Computed values

Bi3Pd2YSr (space group No. 129) was studied in DFT-r2SCAN, where its average volume per atom equals 27.0 Å³ per atom.
WSn2O7 (space group No. 1) was studied in r²SCAN+rVV10, where its density ρ equals 7.41 g/cc, its decomposition energy ΔE_d (compound minus competing phases) equals 28 meV/atom and its energy of cohesion equals 5.60 eV atom⁻¹.
Ge3N4 (space group I-43d) was studied in DFT-r2SCAN, where its density ρ equals 5.77 g/cc and its energy of cohesion equals 4.50 eV atom⁻¹. In the lab, Ge3N4 (hexagonal) shows a density of 5.25 g/cm³ (powder, 298 K).
Within DFT-r2SCAN, V2LaBaO6 (space group No. 123) (remark: the magnetic order is undecided) is found to have a net magnetic moment μ of 0.00 μ_B/atom.
Within DFT-r2SCAN, GaRuO4 (space group Cmmm) is found to have an E_form of -1.45 eV atom⁻¹.
Ta10Si3 (space group Fmmm) (no spin) was studied in r²SCAN+rVV10, where its computed band gap E_g equals 0.00 eV.
Within DFT-r2SCAN, O1-NiO2 (space group P-3m1) is found to have a density ρ of 4.90 g/cc and an energy of cohesion of 4.33 eV atom⁻¹.
Within DFT-r2SCAN, the (100) surface plane of ordered Ba0.5Sr0.5ZrO3 (space group No. 65) is found to have a surface formation energy of 1.19 J m⁻².